Computed values

Formula, Space group, Case, Theory, Remark, Computed smallest direct gap [eV], lab value
HfO8Ti2Zr, C222, -, GGA-PBEsol, -, 2.207, -
YInGa4Al2N8, Pm, +2.4% uniaxial strain along [100], PBE0@PBE, -, 3.216, -
AlInN2, Cm, -, r²SCAN, -, 2.360, "Al0.5In0.5N (alloy, wurtzite, P63mc): optical gap = 2.56 eV (film, sputtered on sapphire, degenerate n-type 10^20-10^21 cm-3, Burstein-Moss shifted)"
Al3Ga5N8, P3m1, at the lattice parameters of In5Al3N8, GGA-PBE, -, 0.942, -
LaMgO4Y, I4mm, pressure: 4 GPa, LDA, -, 2.697, -
YTlO3, R32, -, HSE, -, 2.656, -
GaInSe2, -, "two-dimensional crystal, at the lattice parameters of InGaS2", HSE06@PBE, -, 2.496, -
Bi2GeSe2Te2, -, two-dimensional crystal, GGA-PBEsol, doubtful: the gap is so narrow that the bands may be crossed or inverted, 0.344, -
CsI5Pb2, I4/mcm, -, HSE06@PBE, -, 2.763, -
ZrSi5N8, I-4, -1.6% uniaxial strain along [100], GGA-PBE, -, 3.037, -
calcium hydride iodide, P63/mmc, -, GW (G0W0 from PBE), -, 5.085, -
CdCl6Cs2Pb, P4/mmm, under biaxial strain of +0.5% in the (001) plane, HSE06@PBE, -, 3.079, -
NiPS3, C2/m, -0.75% biaxial strain in the (001) plane, r²SCAN+rVV10, -, 1.657, "unstrained NiPS3 (monoclinic, C2/m): optical gap = 1.6 eV"
MoSi6W2, C222, -, r²SCANh, -, 1.078, -
Al3As2Sb, P3m1, -, GW (G0W0 from LDA), -, 1.190, -
half-Heusler HfNiSi, -, under biaxial strain of +1.5% in the (001) plane, PBE0, -, 2.176, -